Calculated properties

Task: estimate the LAK result for Ti<sub>2</sub>Ni<sub>3</sub>Pd<sub>3</sub> [No. 21] (remark: doubtful: it includes the strain energy of another functional's geometry).
Answer: formation energy -0.31 eV atom⁻¹